First-principles data

| formula | space group | case | functional | remark | result |
|---|---|---|---|---|---|
| antiperovskite CuCo3N | - | - | DFT-PBEsol | - | density of states within about 0.2 eV of the Fermi level 1.332 states/eV per atom; spin polarisation near the Fermi level -63.66 %; shear modulus (Hill average) 103.9 GPa; Young's modulus (Hill average) 271.4 GPa; elastic constant C11 440.1 GPa; elastic constant C12 129.4 GPa |
| W2HfN | P4/nmm | in the unit cell of HfTa2N | DFT-HSE06 | - | density of states within about 0.2 eV of the Fermi level 0.421 states/eV per atom |
| Al2CuPt2CoTi2 | P-4m2 | - | DFT-r2SCAN | not the ground state | density of states within about 0.2 eV of the Fermi level 0.281 states/eV per atom; spin polarisation near the Fermi level 10.62 %; largest spin moment on one atom 1.727 μB |
| Co2CrSe4 | C2/m | - | DFT-PBEsol | - | density of states within about 0.2 eV of the Fermi level 0.738 states/eV per atom; spin polarisation near the Fermi level 8.37 %; largest spin moment on one atom 1.991 μB |
| TiHf4C5 | R-3m | - | DFT-PBEsol | - | density of states within about 0.2 eV of the Fermi level 0.152 states/eV per atom |
| Al4Pt3 | R-3m | - | DFT-HSE06 | - | density of states within about 0.2 eV of the Fermi level 0.272 states/eV per atom |
| PtV | P4/mmm | - | LDA (VWN) | - | density of states within about 0.2 eV of the Fermi level 0.722 states/eV per atom; mean Fermi velocity 4.460 10⁵ m/s |
| NiCaN | P4/mmm | - | DFT (LDA) | - | density of states within about 0.2 eV of the Fermi level 0.497 states/eV per atom; mean Fermi velocity 4.579 10⁵ m/s |
| Ag5Hf | P4/mmm | - | DFT-HSE06 | - | density of states within about 0.2 eV of the Fermi level 0.498 states/eV per atom |
| InTe | Fm-3m | - | DFT-PBEsol | - | density of states within about 0.2 eV of the Fermi level 0.469 states/eV per atom; mean Fermi velocity 9.923 10⁵ m/s |
| MgTiCdGa | Pmmm | - | rMS-RPBEl | - | density of states within about 0.2 eV of the Fermi level 0.488 states/eV per atom; mean Fermi velocity 4.243 10⁵ m/s |
| GeSbTe3 | R3m | +4.5% biaxial strain in the (0001) plane | SCAN | - | density of states within about 0.2 eV of the Fermi level 0.710 states/eV per atom |
| Ga4PtIrSr2 | Amm2 | - | DFT-HSE06 | - | density of states within about 0.2 eV of the Fermi level 0.317 states/eV per atom |
| W2TaZrC4 | C2/m | at p = 1.5 GPa | optB88-vdW | - | density of states within about 0.2 eV of the Fermi level 0.245 states/eV per atom |
| GaIn3NSb3 | Pm | - | optB88-vdW | - | density of states within about 0.2 eV of the Fermi level 0.140 states/eV per atom |
| SnCdLi2 | F-43m | in the unit cell of Li2MgSn | DFT-HSE06 | - | density of states within about 0.2 eV of the Fermi level 0.036 states/eV per atom |
| IrBaO2 | Cmcm | - | DFT-PBEsol | - | density of states within about 0.2 eV of the Fermi level 0.392 states/eV per atom |
| AuNi3S | Pm-3m | - | DFT-HSE06 | doubtful | density of states within about 0.2 eV of the Fermi level 0.276 states/eV per atom |
| FeB | P-6m2 | +1.5% uniaxial strain parallel to [1-100] | WC | - | density of states within about 0.2 eV of the Fermi level 0.458 states/eV per atom; mean Fermi velocity 3.541 10⁵ m/s |
| VReSe3Te | Pm | - | rev-vdW-DF2 | - | density of states within about 0.2 eV of the Fermi level 0.431 states/eV per atom |
| AlAu4U | F-43m | - | rMS-RPBEl | - | density of states within about 0.2 eV of the Fermi level 1.345 states/eV per atom; spin polarisation near the Fermi level 87.21 %; largest spin moment on one atom 2.538 μB |
| YSi2 | I41/amd | in the unit cell of USi2 | DFT-r2SCAN | - | density of states within about 0.2 eV of the Fermi level 0.395 states/eV per atom |
| SnTa4C2Se | P-6m2 | +3% uniaxial strain parallel to [1-100] | DFT-r2SCAN | - | density of states within about 0.2 eV of the Fermi level 0.330 states/eV per atom; uniaxial stress, positive in tension 4.920 GPa |
| AuCoMn2Sb2 | P-4m2 | - | DFT-PBEsol | - | density of states within about 0.2 eV of the Fermi level 0.302 states/eV per atom; spin polarisation near the Fermi level 88.02 %; largest spin moment on one atom 3.550 μB |